| Formula | Symmetry | Method | Enthalpy of formation [eV atom⁻¹] |
|---|---|---|---|
| sodium gold sulfide NaAuS$_{2}$ | P4/mbm | PET-MAD-S 1.6+D3(BJ) (machine-learned potential) | -0.65 |